First-principles data

At the DFT-HSE06 level, trigonal Ga2AlNSb2 [P3m1] shows a calculated band gap of 0.00 eV.